{"formula": "GeTeCl2", "sg": "P21/m", "xc": "r²SCAN+rVV10", "density [g/cm³]": 3.26, "energy above competing phases [meV/atom]": 92, "cohesive energy [eV/atom]": 2.94, "states at Fermi level [per eV per atom]": 0.10}
{"formula": "BaIr2BeB", "sg": "I4mm", "xc": "r2SCAN meta-GGA", "density [g/cm³]": 9.62, "energy above competing phases [meV/atom]": -4, "cohesive energy [eV/atom]": 5.81, "states at Fermi level [per eV per atom]": 0.25}
{"formula": "Ga4As2O11", "sg": "P21/c", "xc": "r2SCAN meta-GGA", "density [g/cm³]": 4.72, "cohesive energy [eV/atom]": 4.50}
{"formula": "Te2Se", "sg": "C2", "xc": "r2SCAN meta-GGA", "density [g/cm³]": 5.55, "energy above competing phases [meV/atom]": -8, "cohesive energy [eV/atom]": 2.37}
{"formula": "double perovskite Ba2MgUO6", "xc": "r2SCAN meta-GGA", "density [g/cm³]": 7.12, "energy above competing phases [meV/atom]": -18, "cohesive energy [eV/atom]": 6.14}
{"formula": "V2W3O14", "sg": "P21/c", "xc": "r²SCAN+U", "density [g/cm³]": 5.48, "energy above competing phases [meV/atom]": 23}
{"formula": "MgNiP2O7", "sg": "P1", "xc": "r²SCAN+U", "density [g/cm³]": 3.62, "energy above competing phases [meV/atom]": 22}
{"formula": "NaHg8", "sg": "I4/mmm", "xc": "r2SCAN meta-GGA", "density [g/cm³]": 11.52, "energy above competing phases [meV/atom]": -1, "cohesive energy [eV/atom]": 0.64, "states at Fermi level [per eV per atom]": 0.20}
{"formula": "Ti2NbCN2", "sg": "P63mc", "xc": "r2SCAN meta-GGA", "density [g/cm³]": 6.27, "energy above competing phases [meV/atom]": 52, "cohesive energy [eV/atom]": 6.96, "states at Fermi level [per eV per atom]": 0.31}
{"formula": "PdAu3H", "sg": "P4/nmm", "xc": "r2SCAN meta-GGA", "density [g/cm³]": 16.26, "states at Fermi level [per eV per atom]": 0.249}
{"formula": "VGe", "sg": "Pnma", "xc": "r2SCAN meta-GGA", "density [g/cm³]": 6.90, "energy above competing phases [meV/atom]": 154, "cohesive energy [eV/atom]": 4.44, "states at Fermi level [per eV per atom]": 0.17}
{"formula": "Lu3Sc4MgIr8", "sg": "Pm-3m", "xc": "r2SCAN meta-GGA", "density [g/cm³]": 13.78, "energy above competing phases [meV/atom]": 16, "cohesive energy [eV/atom]": 6.48, "states at Fermi level [per eV per atom]": 0.18}
{"formula": "Mg6MnS8", "sg": "Fm-3m", "xc": "r2SCAN meta-GGA", "density [g/cm³]": 2.76, "energy above competing phases [meV/atom]": 14, "cohesive energy [eV/atom]": 3.96}
{"formula": "Ru2TaIn", "sg": "Fm-3m", "xc": "r²SCAN+rVV10", "density [g/cm³]": 13.16, "energy above competing phases [meV/atom]": -100, "cohesive energy [eV/atom]": 6.53, "states at Fermi level [per eV per atom]": 0.04}
{"formula": "aluminum nitride (AlN)", "sg": "P6422", "xc": "r2SCAN meta-GGA", "density [g/cm³]": 3.61, "cohesive energy [eV/atom]": 5.40, "expt.": "AlN (P63mc): cohesive energy = 5.76 eV per atom (heats of formation); AlN (hexagonal, P63mc): density = 3.26 g/cm³ (theoretical)"}
{"formula": "Ca4(O2)F6", "sg": "C2/m", "xc": "r²SCAN+rVV10", "density [g/cm³]": 3.24, "energy above competing phases [meV/atom]": 6, "cohesive energy [eV/atom]": 5.42}